DFT results

InAlAsSb [P3m1], Pb substituting for In, 1 in 9
functional: r2SCAN+rVV10
calculated gap between filled and empty levels: 0.000 eV

Si3CGe2 [P3m1], Bi_Ge center (site 1 of 2), substitution level 1/8
functional: SCAN
density of states within about 0.4 eV of the Fermi level: 0.161 states/eV per atom

ordered Hf0.5Zr0.5N (11-20) surface [P-6m2], 7.9 Å thick
functional: DFT-PBE
mean distance to the nearest neighbour: 2.170 Å
distance between the film's outermost nuclei: 6.329 Å
shortest distance between two atoms: 2.070 Å

SnGe4Si7 [P1], neutral Sn_Si center (site 1 of 7), 24-atom supercell, elemental reference states
functional: r2SCAN+SOC
remark: doubtful: it includes the strain energy of another functional's geometry
formation energy: 0.52 eV

SbSBr (antimony sulfobromide) [Pnma], Cl_S center, substitution level 1/8
functional: PBE+D3(BJ)
substitution energy: 0.54 eV

orthorhombic ZnSiN2 [Pna21]
functional: HSE06@PBE
calculated band gap: 4.67 eV

ZnGeN2 (zinc germanium nitride) [R3m], Sb_Ge center, substitution level 1/7
functional: DFT (LDA)
remark: doubtful: the k-mesh, or the interpolation on it, may be too coarse
net spin moment of the cell: 0.000 μB
largest spin moment on one atom: 0.000 μB

Al2In2BP5 [Cm]
functional: rSCAN
remark: doubtful: it includes the strain energy of another functional's geometry
energy of mixing from In4BP5 and Al4BP5 in the Cm structure: 7.447 meV/atom

RbTlO [P4/nmm], N substituting for O, 1 in 8
functional: PBE+D4
remark: doubtful: it includes the strain energy of another functional's geometry
substitution energy: 4.60 eV

ordered Al0.25In0.5Ga0.25P [P-42m]
functional: DFT-PBE
remark: doubtful
electron effective mass: 0.11 m_e

alpha-zinc diphosphide (001) surface [P4_32_12], 9.2 Å thick
functional: DFT-PBE
ionization potential: 5.00 eV

CdAl4 [R-3m], neutral Cd vacancy, 35-atom cell
functional: DFT-PBEsol
mean outward shift of the defect site's first shell of neighbours: -0.072 Å
largest shift of a host atom: 0.086 Å

GeSb2Se2Te2 [R3m], atomically thin sheet, 1 ML
functional: DFT (LDA)
remark: doubtful
electron affinity: 5.11 eV

ordered Sr0.25Ca0.75O (010) surface [C2/m], 3.4 Å thick
functional: HSE06@PBE
ionization potential: 4.83 eV

ordered Al0.5Ga0.5P0.25As0.75 [Pm], neutral v_Al center (next to 4 As), supercell of 32 atoms
functional: DFT-PBEsol
remark: doubtful: the moment doesn't fit the electron count, so bands are partly filled on this k-mesh
net spin moment of the cell: 1.678 μB
largest spin moment on one atom: 0.138 μB

HfZr2TiO8 [I-4], neutral Zr vacancy (4-fold site), 24-atom cell
functional: HSEsol
calculated widest gap near the Fermi level: 2.627 eV
calculated gap between filled and empty levels: 1.450 eV
net spin moment of the cell: 4 μB
largest spin moment on one atom: 0.643 μB